PET-OMat-S (machine-learned potential) predicts that RuTa₂ in C2/m (-1.2% strain applied along the [100] axis) has a strain energy of 1.497 meV atom⁻¹ and a uniaxial tensile stress (negative in compression) of -2.381 GPa.
DFT-LDA predicts that Ir₃FeMn₄ in I4/mmm has an average volume per atom of 12.4 A^3/atom.
r2SCAN meta-GGA predicts that Co₂LaCaSi₄ in Amm2 has an E_form of -0.58 eV atom⁻¹.
r2SCAN meta-GGA predicts that Al₃NiPdPtZr₃ in P6̄ has a unit cell dimension a of 7.068 Å, a unit-cell parameter c of 3.554 Å, a mass density of 7.719 g/cm3 and an average nearest-neighbour interatomic distance of 2.637 Å.
DFT (PBEsol) gives La2Ru2CPb2 in C2/m (at 0.5 GPa) an average volume per atom of 22.1 A^3/atom.
rMS-RPBEl gives Ge₂SnS₂Te in I4/mmm an average volume per atom of 24.7 A^3/atom.
evGW0@r2SCAN gives C8H18N2O4 in C2/m (at 2 GPa) a calculated Eg of 8.44 eV.
PET-OMAD-S (machine-learned potential) gives Al₅Ni₃IrRu in P4mm (+3% biaxial strain in (001), no Poisson relaxation) a strain energy of 25.47 meV atom⁻¹ and an average in-plane stress (tensile positive) of 10.32 GPa.